Computed values

Compound	Space group	Method	Net moment [μB per atom]
TlCoMn$_{2}$O$_{6}$	P-31m	r²SCAN	0.00
Ba$_{3}$In$_{2}$P$_{4}$	C2/c	PBE	0.00